WMoO6 (space group P4cc, no. 103), +1% biaxial strain in the (001) plane | r2SCAN (remark: doubtful: it includes the strain energy of another functional's geometry) | E_strained − E_unstrained: 1.918 meV/atom
MoVSe4 (space group P-6m2, no. 187) | LDA | magnetic moment: 0.12 μB per atom
Be5Sc (space group P6/mmm, no. 191) | PBEsol | calculated E_g: 0.00 eV
Ti3Pt3GeSi2 (space group P-62m, no. 189) | MACE-MPA-0 (machine-learned potential) | formation energy: -0.89 eV/atom
MnGeN2 (space group P3m1, no. 156), -2% biaxial strain in the (0001) plane | SevenNet-0 (machine-learned potential) (remark: not the ground state) | average volume per atom: 11.8 A^3/atom
zinc-blende ZnS (space group F-43m, no. 216), +2% biaxial strain in the (001) plane, other dimensions held | PBE0@PBE | calculated E_g: 4.03 eV [lab value: unstrained ZnS (sphalerite, F-43m): band gap = 3.6 eV (at Γ)]
Li4AuCuSb2 (space group R3m, no. 160) | PET-OMat-S (machine-learned potential) | bulk modulus B: 54 GPa
Co2NiSi6 (space group I4/mmm) | AM05 (remark: doubtful: it includes the strain energy of another functional's geometry) | formation energy: -0.59 eV/atom
phenacite-type Ge3N4, +0.75% uniaxial strain along [1-100] | PBEsol | effective mass of electrons: 0.25 m0
Ga4As3N (space group P-43m, no. 215) | RPBE+D3 | average volume per atom: 20.2 A^3/atom
BaCrSb2 (space group I4/mmm, no. 139) | SevenNet-l3i5 (machine-learned potential) (remark: doubtful: it relaxed to a cell whose proportions differ from the given one's by over 8%) | average volume per atom: 30.8 A^3/atom
MgGeI4, sheet | PET-OMat-S (machine-learned potential) | formation energy: -0.83 eV/atom
Y4PdGe8 (space group Pmm2), at 5 GPa | LDA+SOC | electronic density of states near the Fermi level (within about 0.4 eV): 0.367 states/eV per atom
HfTi4Al2N7 (space group R3m, no. 160) | PBE | mass per unit volume: 6.429 g/cm3 | average nearest-neighbor distance ⟨d_NN⟩: 2.102 Å | unit-cell parameter a: 2.999 Å | lattice constant c: 51.94 Å | ⟨d⟩ from the Al site to its 6 NNs: 2.079 Å
Hf2TiCrN4 (space group P2/m, no. 10), +3% biaxial strain in the (100) plane, other dimensions held | r2SCAN+rVV10 | magnetic moment: 0.28 μB per atom
RhIrO4 (space group Cmmm, no. 65), +3.38% shear strain between [100] and [001] | LAK | electronic density of states near the Fermi level (within about 0.2 eV): 0.514 states/eV per atom
In2AlN3 (space group P-3m1, no. 164) | HSE06+D3(BJ) | calculated E_g (direct): 2.324 eV
PtAg3Sn4 (space group P2/m, no. 10) | PBEsol | formation energy: -0.16 eV/atom
InCuAl2O4 (space group P-6m2) | MACE-MPA-0 (machine-learned potential) | Voigt–Reuss–Hill shear modulus: 76.00 GPa | modulus of elasticity (Hill average): 193.8 GPa | elastic modulus C11: 270.7 GPa | elastic modulus C12: 96.14 GPa | elastic modulus C13: 42.73 GPa | elastic modulus C33: 392.9 GPa
GeSi4C7 (space group P-6, no. 174), +1.5% shear strain between [11-20] and [1-100] | PBE+D3(BJ) | average nearest-neighbor distance ⟨d_NN⟩: 1.672 Å | shortest center-to-vertex distance in the Ge coordination polyhedron: 1.940 Å | maximum first-shell bond length around germanium: 1.956 Å
Ti2PtNiSi2 (space group P2_1/m, no. 11) | AM05 (remark: doubtful: the average over energy may be far from the value at the Fermi level itself, and can even change the other way) | electronic density of states near the Fermi level (within about 0.4 eV): 0.508 states/eV per atom
SnS2 (space group Fd-3m, no. 227), +2.25% biaxial strain in the (001) plane, other dimensions held | PBE | effective mass of electrons: 0.48 m0
W2SSe3 (space group Pmn21) | PBE+D3(BJ) (remark: without LO-TO splitting) | highest-frequency Γ mode without LO–TO splitting: 392 cm-1
Cs2Ge2Cl3Br3 (space group Cm, no. 8) | PBE | direction-averaged hole mass m_h (harmonic mean): 0.188 m0 | Voigt–Reuss–Hill shear modulus: 5.62 GPa | modulus of elasticity (Hill average): 13.83 GPa | Poisson's ratio ν_H in the Hill approximation: 0.231 | longitudinal sound speed in the polycrystalline material: 2.159 km s⁻¹
Ga7P4As3 (space group Cm, no. 8) | HSE06@PBE | calculated E_g: 2.09 eV
Co3Ni2Si10 (space group C2/m, no. 12) | PBEsol | shortest center-to-vertex distance in the Si coordination polyhedron: 2.259 Å | maximum first-shell bond length around silicon: 2.678 Å
PbHg5S3Se3 (space group Cm) | PET-MAD-S 1.6+D3(BJ) (machine-learned potential) | formation energy: -0.28 eV/atom
ZrTiSiGe (space group Pm, no. 6), at 6 GPa | MACE-MPA-0 (machine-learned potential) | average volume per atom: 16.3 A^3/atom
Hf2NbVN4 (space group C2/m, no. 12), +1.6% uniaxial strain along [010], other dimensions held | PBEsol | magnetic moment: 0.06 μB per atom
Ni2AlSe2 (space group I4/mmm, no. 139), on the lattice of Ni2TlSe2 | LAK | electronic density of states near the Fermi level (within about 0.2 eV): 0.979 states/eV per atom
PtNiSi (space group F-43m, no. 216) | PBEsol | unit-cell parameter a: 5.546 Å | mass per unit volume: 10.98 g/cm3 | average nearest-neighbor distance ⟨d_NN⟩: 2.401 Å
InAl5P6 (space group Cm, no. 8), -2% uniaxial strain along [010] | PBE | unit-cell parameter a: 20.59 Å | b: 3.859 Å | lattice constant c: 6.483 Å | mass per unit volume: 2.808 g/cm3 | average nearest-neighbor distance ⟨d_NN⟩: 2.384 Å | shortest center-to-vertex distance in the In coordination polyhedron: 2.511 Å